Q: What does DFT (r2SCAN) give for Si at the Σ9 (114)[1-10] symmetric tilt grain boundary in bcc Mo (taking the place of molybdenum atoms, 4.75 solute atoms per square nanometre)?
A: The minimum Si-Mo internuclear distance is 2.52 Å, the Bader charge qB of the Si impurity is -0.67 e and the change in grain boundary normal expansion with respect to the clean boundary is -0.25 Å.